Simulation summary

compound; symmetry; case; method; result
Ca₂Ag; I4/mmm; -; PBEsol; bulk modulus 29 GPa
ScIn₂AlO₆; C2/m; substitutional Mn on the Sc site (Mn_Sc), 1 in every 4 substituted; r²SCAN+rVV10; calculated gap between filled and empty levels 1.039 eV